| crystal | system | method | remark | ΔE_rxn per molecule (vs uncoated surface + gas, negative if favourable) [eV] |
|---|---|---|---|---|
| uncovered (110) surface of SnO2 with the rutile structure | ordered monolayer of the phosphonic acid C6H2F5O3P (R-PO(OH)2 → RPO3H* + H*, R = pentafluorophenyl, H* on a surface anion), 1.86 molecules per nm², 2 per cell | optB88-vdW on rev-vdW-DF2 geometries | not checked against measurements; sensitive to the slab's thickness; protons moved, so the layer isn't quite the equation's product | -4.27 |